Calculated properties

- bimolecular surface reaction of Al(CH3)3 and MoO2I2 adsorbates to Al(CH3)3I and MoO2I adsorbates on the (111) face of molybdenum: rev-vdW-DF2 (remark: this method puts whole depositions too far uphill; a bond is so stretched that an adsorbate may be little more than its pieces; a pose with a barely broken bond is lower) ΔE of reaction with adsorbates at infinite separation 2.01 eV
- amorphous oxide of Ga and Zn in the atomic ratio 1:1, O atom (bonded to 1 Ga and 2 Zn; 3.76 Å from the defect) at an O vacancy (charge 0; the missing O was bonded to 1 Ga and 3 Zn; nearest metals Zn at 1.4 Å, Zn at 1.8 Å, Zn at 2.1 Å, Ga at 2.2 Å and Ga at 3.5 Å): LAK on r2SCAN geometries (remark: such values missed their lab check; a learned potential made the glass) ¹⁷O quadrupole coupling C_Q (eQV_zz/h) 4.70 MHz
- elementary step N2O* → N2* + O* on Cl-covered Rh(111) with 6.0 preadsorbed Cl atoms per nm², surface cell area 1.01 nm²: harmonic transition-state theory on rev-vdW-DF2 (remark: this method missed its lab check on clean surfaces' barriers) log10(k_f/s⁻¹) at 200 °C 7.5, log10(k_f/s⁻¹) at 300 °C 8.3, log10(k_f/s⁻¹) at 400 °C 8.8, log10 of the reverse reaction rate per site in s⁻¹ at unit coverages and 300 °C -9.1, log10 of the reactive sticking coefficient at 300 °C, neglecting site blocking by the layer -2.9
- Al diffusion along the (21-31) twin boundary in hcp Ru: RPBE (remark: the same calculation in r2SCAN missed its lab check) E_m of the Al–vacancy complex on Ru sites, ∥ [-12-1-3] 1.65 eV, migration barrier of the pair of substitutional Al and a vacancy on Ru sites (in the plane, perpendicular to [-12-1-3]) 1.65 eV, E_m(Al_i) along [-12-1-3], interstitial or interstitialcy 1.38 eV, migration barrier of the Al interstitial or interstitialcy (in the plane, perpendicular to [-12-1-3]) 1.83 eV
- non-crystalline InGaZnO4 formed by cooling at 3 kelvin per picosecond, O vacancy holding one H (charge 0; as H on metal; the missing O was bonded to 2 In and 1 Ga; nearest metals Ga at 1.7 Å, In at 2.0 Å, In at 2.4 Å, Ga at 3.3 Å and Zn at 3.4 Å): HSE06 (remark: not checked against measurements; a learned potential made the glass; it may ionize in a larger cell) energy relative to the average of the two neighboring charge states (positive if this form is never stable) 1.16 eV
- hydroxylated monoclinic HfO2(-111), with 2.3 terminal OH and 2.3 bridging OH per nm², band of the antisymmetric Hf-O stretch of O bonded to two Hf (one mode per cell) at the reacting site before the step (O)2HfCl2* + H2O → (O)2HfCl(OH)* + HCl (earlier: HfCl4 binds at O-H and loses Cl as HCl, then the grafted group loses Cl as HCl to another O-H), 1.3 nm² cell: rev-vdW-DF2 mean bond distance of the stretching bonds 1.930 Å
- interstitial H near the interface of Al2O3 on 4H-SiC(0001), 3.8 Å into the amorphous Al2O3 from interface 2, the C face, (000-1), of 4H-SiC against Al2O3, bonded to 2 O at charge +1, bonded to 1 O at charge -1: TASK (remark: one site in one model; shallow levels aren't counted; includes a wider rearrangement of the stack; involves a charge that breaks a bond of the interface's own; the H stays a proton, with its electrons on the stack's own atoms) lowest-formation-energy charge state with the Fermi level at the valence band edge of 4H-SiC 1 e, defect charge state with the Fermi level at the conduction band edge of 4H-SiC -1 e
- amorphous oxide of In and Zn in the atomic ratio 2:1, Zn atom (bonded to 4 O; 3.01 Å from the defect) at interstitial H (charge -1; as H on metal; nearest metals Zn at 1.6 Å, Zn at 2.2 Å, Zn at 2.7 Å, In at 2.8 Å and Zn at 3.0 Å): HSE06 on r2SCAN geometries (remark: such values missed their lab check; a learned potential made the glass; usually not the lowest form at this charge; includes a lasting rearrangement of the glass) C_Q(⁶⁷Zn) 16.5 MHz
- surface reaction SiH3N(CH3)2* → SiH2N(CH3)2* + H* over CoSi(100) (Co/Si termination) at an iPr-dad coverage of 0.6 per nm², 1.56 nm² cell, iPr-dad: 1,4-diisopropyl-1,4-diazabutadiene: harmonic transition-state theory on r2SCAN+rVV10//rev-vdW-DF2 (remark: the same calculation in rev-vdW-DF2 missed its lab check on clean surfaces' barriers; it may split as it lands; the slab's lower magnetic state isn't used; may be too fast, as any rise to the separated fragments isn't counted) log10(k_f/s⁻¹) at 200 °C 11.0, log10(k_f/s⁻¹) at 300 °C 11.4, log10(k_f/s⁻¹) at 400 °C 11.7
- Ga_i in amorphous W2C, initially placed in the largest voids and relaxed, averaged over sites: r²SCAN (remark: a learned potential made the glass) Ga Bader charge in the transition state for the lowest-barrier migration hop 0.24 e, Bader volume of Ga at the saddle point of the lowest-barrier hop 12.3 Å³, magnetic moment of Ga at the saddle point of the lowest-barrier hop 0 Bohr magnetons, minimum Ga–neighbour separation at the saddle point of the most facile hop 2.15 Å
- pristine (111) facet of Ni, ordered monolayer of the alcohol C10H5F17O (R-OH → RO* + ½ H2, R = 1H,1H,2H,2H-perfluorodecyl), 2.4 molecules/nm², 1 per cell: BEEF-vdW on rev-vdW-DF2 geometries (remark: not checked against measurements; uncertain by about 0.2 μB) change in slab spin moment due to the molecular overlayer (ferromagnetic state) 0.1 μB per molecule
- monoclinic ZrO2(-111) hydroxylated to 4.5 bridging OH/nm², reaction O-H* + Zr(NEt2)4 → O-Zr(NEt2)3* + HNEt2 (first ligand exchange), 1.33 nm² supercell: HSE06-D3(BJ)//r2SCAN+rVV10 (remark: not checked against measurements) net energy change from isolated reactants to isolated products -3.22 eV, E_rxn at the preferred site among those considered (non-interacting reactants to non-interacting products) -3.32 eV, ΔE (separated reactants → adsorbed products, before desorption) -3.05 eV
- gallium(III) phosphide, antimony on the gallium site (SbGa), μ_tot(q = +2) = 0 μB, μ_tot(q = +1) = 1 μB: HISS configuration coordinate displacement ΔQ for the +2/+1 transition 2.01 amu^½ Å, maximum atomic displacement between charge states +2 and +1 0.13 Å
- bare TiN(100), surface Ti atom (bonded to 5 N, and to Cl of the adsorbate; 0.1 Å above the adsorbate-free surface's top heavy atom) beside the adsorbed product of the step TiCl4 → TiCl3* + Cl*, coverage 0.86 per nm²: r2SCAN+rVV10 (remark: not fully relaxed in its magnetic state; the product may have lower forms) minimum bond distance r_min(Ti–N) 2.06 Å, largest bonded Ti–N distance 2.22 Å, bond length between surface Ti and adsorbate Cl 2.33 Å
- gas-phase proton-transfer reaction AlF3 + HBr → AlBrF2 + HF: ωB97M-V//ωB97X-D3(BJ) (remark: this method missed its lab check on activation energies; the saddle lies below the separated products) ΔH‡ (298 K, singlet path, vs. separated reactants) -20.0 kJ mol⁻¹
- NiF2(110), reaction Ni(Me2amd)2* → Ni vacancy + Ni(Me2amd)2(g) (Me2amd = N,N'-dimethylacetamidinate) at a top Ni atom (originally bonded to 5 F), 1.20 nm² cell: RPBE//r2SCAN+rVV10 (remark: not checked against measurements; crowded by its periodic images) E_des(etch product) -0.16 eV
- atomic N on AlN(0001) with three OH and one H2O per four top Al atoms, θ = 1.00 nm⁻²: HSE06-D3//r2SCAN+rVV10 (remark: not checked against measurements; the slab has an unscreened polarization field; the surface is metastable, as it has a lower form; at best metastable, as a reacted form is lower in r2SCAN+rVV10) adsorption energy (negative if bound) -0.07 eV, adsorption energy with respect to 1/2 N2(g) 4.83 eV
- 4H-silicon carbide, vanadium on the silicon site neighboring a vacant carbon site, 4H polytype, charge +1, spin 1, on the hexagonal site of C and the hexagonal site of Si, about C3v symmetry, nucleus: V with 3 C at 2.01 to 2.02 Å, part of the defect and with the most spin: HSE06 Voronoi spin population of the atom 1.764 electrons, s-projected spin magnetization within the atom's PAW sphere 0.017 electrons, PAW-sphere p spin population of the atom 0.015 electrons, d-projected spin magnetization within the atom's PAW sphere 1.619 electrons
- heterostructure of SiO2 on 4H-SiC with (11-20) substrate orientation, C atom (bonded to 3 Si at 1.84 to 1.85 Å; 2.3 Å from the defect's centre; 2.2 Å into the 4H-SiC from the interface) at a Si vacancy with added 2 H (charge -1; spin moment 1 μB; 2.1 Å into the 4H-SiC from the interface) in a stack: HSE06 (remark: one small model of the interface) q_IAO(C) in the ground state -0.89 e
- alpha-aluminum oxide (space group R-3c, no. 167), carbon–silicon complex (CO–SiAl), charge 0, spin 1/2, about C1 symmetry, nucleus: C with 1 Si at 1.80 Å and 3 Al at 1.92 to 2.04 Å, part of the defect and with the most spin: DD-PBE0 on HSE06 geometries isotropic ¹³C hyperfine coupling constant 39.8 MHz, ¹³C anisotropic hyperfine parameter b (A∥ = a + 2b) 66.2 MHz, Voronoi spin population of the atom 0.743 electrons
- zircon-type hafnium orthosilicate, fluorine–nitrogen complex (FO–NO), charge +1, spin 1/2, about Cs symmetry, nucleus: O with 1 Si at 1.63 Å and 2 Hf at 2.11 to 2.29 Å, 2.76 Å from the atom with the most spin, mean of 2 alike: PBEsol on HSE06 geometries (remark: the sign means little, as η is near 1) eQV_zz/h at the ¹⁷O nucleus -2.43 MHz
- silicon, bismuth–nitrogen complex (Bi_Si–N_i), μ_tot(q = +1) = 1 μB, μ_tot(q = 0) = 0 μB: DD-r2SCAN (+/0) charge transition level above the VBM 0.34 eV, (+/0) charge transition level below the CBM 0.81 eV
- vacancy-compensated 12.5 cation% La-doped HfO2 in the polar Pca21 structure (3.12% of O sites vacant, layer-by-layer dopant filling of adjoining cation planes stacked along a), 0 GPa, relaxed Hf28La4O62 supercell, single domain, 1-axis on the long axis, 3-axis on the polarization vector as defined from cubic fluorite: r²SCAN (remark: not checked against measurements) piezoelectric charge constant d33 -0.8 pm/V, piezoelectric charge constant d31 -1.7 pm/V, piezoelectric charge constant d32 -1.2 pm/V, piezoelectric charge constant d15 -0.4 pm/V, piezoelectric charge constant d24 10.4 pm/V, d33,f with in-plane substrate clamping, along c -1.70 pm/V
- fragmentation of surface-bound Al(CH3)3 into surface-bound Al(CH3)2 and CH3 on aluminum-terminated Al3Ti(110) with 17.1 predeposited aluminum atoms per square nanometer, surface cell area 1.4 nm²: harmonic transition-state theory on optB88-vdW//rev-vdW-DF2 (remark: the same calculation in rev-vdW-DF2 missed its lab check on clean surfaces' barriers; the surface itself rearranges) log10(k_f/s⁻¹) at 200 °C 12.0, log10(k_f/s⁻¹) at 300 °C 12.2, log10(k_f/s⁻¹) at 400 °C 12.4, log10 of the reverse reaction rate per site in s⁻¹ at unit coverages and 300 °C 11.5, log10 of the reactive uptake coefficient per gas-surface collision at T = 300 °C 0.0
- amorphous-phase Nb2O5, reaction Nb-O + HF → Nb-F + H-O of one molecule with one Nb-O bond, one bond chosen as representative, 2 Å long, coordination 6 O at the attacked Nb and 2 Nb at the leaving O, angle at that O 163°: transition-state theory on r2SCAN+rVV10 (remark: not checked against measurements; a learned potential made the glass; other bonds change too; includes the molecule's move from another atom, where it may react more easily; the attacked bond doesn't fully break; no tunnelling or back reaction) base-10 logarithm of the ZPE-inclusive rate prefactor in s⁻¹ at 25 °C 13.5, base-10 logarithm of the ZPE-inclusive rate prefactor in s⁻¹ at 400 °C 13.1, base-10 logarithm of the ZPE-inclusive rate prefactor in s⁻¹ at 900 °C 13.0
- parallel bilayer of GaSe-type AlSe on SnS2 midway between AbC AbbA and AbC BccB stacking, atomic planes listed from the bottom, A/B/C for anions, layers strained to share one in-plane unit cell: optB86b-vdW (remark: not checked against measurements) dipole potential step (upper vacuum relative to lower vacuum) 122.4 mV
- SnF4(001) surface, reaction Sn* + 4 F* + 3 NH3(g) → Sn vacancy + SnF(NH2)3(g) + 3 HF(g) at a top Sn atom (originally bonded to 6 F), 1.65 nm² surface cell: ωB97M-V//r2SCAN+rVV10 (remark: r2SCAN+rVV10 missed its lab check on which materials etch) energy of the overall reaction per atom removed 5.57 eV
- gas-phase proton-transfer reaction MoF6 + HBr → MoBrF5 + HF: transition-state theory with Eckart tunneling on PW6B95-D3(BJ)//ωB97X-D3(BJ) (remark: the same calculation in ωB97M-V missed its lab check on rates; part of the path wasn't followed, so the barrier may be higher) log10 of the high-pressure-limit rate constant (cm³ molecule⁻¹ s⁻¹) at 100 °C -25.5, log10 of the high-pressure-limit rate constant (cm³ molecule⁻¹ s⁻¹) at 200 °C -22.8, log10 of the high-pressure-limit rate constant (cm³ molecule⁻¹ s⁻¹) at 300 °C -21.0, log10 of the high-pressure-limit rate constant (cm³ molecule⁻¹ s⁻¹) at 400 °C -19.7
- amorphous oxide of Ga and Zn in the atomic ratio 1:2, O atom (bonded to 4 Zn; 3.52 Å from the defect) at interstitial H (charge -1; as H on metal; nearest metals Zn at 1.7 Å, Ga at 1.7 Å, Zn at 2.7 Å, Zn at 3.0 Å and Zn at 3.1 Å): r²SCAN (remark: such values missed their lab check; a learned potential made the glass; usually not the lowest form at this charge) ¹⁷O quadrupole coupling C_Q (eQV_zz/h) -1.91 MHz, quadrupole asymmetry parameter η 0.79
- a-In2O3 with interstitial O, where, in charge state 0, a peroxide bond joins an O with 2.15 and 2.40 Å bonds to In and an O with 2.20, 2.23 and 2.26 Å bonds to In: HSE06 (remark: a learned potential made the glass; not checked against measurements, and a related check on crystals missed; a single hole may be bound too weakly; one site in one model; a lower form of another sort isn't counted) effective U of the defect -1.26 eV
- cubic ScAl (space group Pm-3m, no. 221), vacancy-mediated migration of ruthenium, replacing aluminum, with an aluminum-site vacancy as its partner: r²SCAN (remark: not checked against measurements) solute–vacancy binding energy (positive = attractive) 0.12 eV
- amorphous In-Ga-Zn oxide (In:Ga:Zn = 2:1:3), Ga atom (with a share of the trapped electrons; neighbours O at 1.87, 1.88 and 1.92 Å; nearest metal Zn at 2.39 Å; 3.56 Å from the defect) at an O vacancy holding one H (charge -1; as H on metal; the missing O was bonded to 1 In and 3 Zn; nearest metals Zn at 2.0 Å, Zn at 2.2 Å, In at 2.2 Å, Zn at 2.4 Å and Zn at 3.2 Å): r²SCAN (remark: such values missed their lab check; a learned potential made the glass; it may ionize in a larger cell; metals trap two of the electrons, and in HSE06 such forms are almost never as stable as charge +1) ⁷¹Ga C_Q -16.3 MHz, quadrupole asymmetry parameter η 0.29